DFT results

(110) Al5Co4V surface [P4/mmm], 4.0 Å film by r2SCAN+rVV10 -> workfunction 4.71 eV
HfSSe [C2/c] by HSE12s -> calculated energy band gap 1.48 eV
CrMoC2 [P63/mmc] by DFT-LDA -> D(E) averaged from about 0.4 eV below to about 0.4 eV above E_F 0.585 states/eV per atom
Cr2MoW3 [P4/mmm] by r2SCAN meta-GGA -> volume 14.4 Å³ per atom
A15 Nb3Te, As_Nb, 8.33% As by r2SCAN+SOC -> D(E) averaged from about 0.4 eV below to about 0.4 eV above E_F 0.555 states/eV per atom
NiNbGe [I4/mmm] by optB86b-vdW -> D(E) averaged from about 0.2 eV below to about 0.2 eV above E_F 0.709 states/eV per atom
(10-10) Zr2ScN3 surface [P-3m1], 5.5 Å film by r2SCAN+SOC -> D(E) averaged from about 0.2 eV below to about 0.2 eV above E_F 0.496 states/eV per atom
CoNbHfSi2 [C2/m] by HSE06 hybrid DFT (remark: doubtful: it includes the strain energy of another functional's geometry) -> formation enthalpy -0.72 eV/atom
TiPt2 [Immm] by r2SCAN meta-GGA -> volume 15.2 Å³ per atom
GaPdMg [P-62m] by PET-OMAD-S (machine-learned potential) -> shear modulus (VRH average) 37.95 GPa, Hill-averaged Young's modulus 99.90 GPa, C11 163.3 GPa, C12 82.58 GPa, C13 74.60 GPa, C33 85.90 GPa
RbBa2TaO5 [Immm] by DFT (PBEsol) (remark: doubtful) -> harmonic average of the effective mass of holes over crystal directions 2.811 m_0
Y4AgZn [P4/mmm], (110) surface, 10.0 Å film by DFT-LDA -> workfunction 3.35 eV